Calculated properties

| Formula | Symmetry | Functional | Mean interatomic distance between aluminum and its 6 nearest neighbouring atoms [Å] |
|---|---|---|---|
| Al4Fe3 | C2/m | DFT-PBEsol | 2.513 |
| In3AlSbTe3 | Immm | DFT-r2SCAN | 2.997 |
| YAl5N6 | P2/m | DFT-PBEsol | 2.083 |
| Al2TaNbO8 | P2 | DFT-r2SCAN | 1.914 |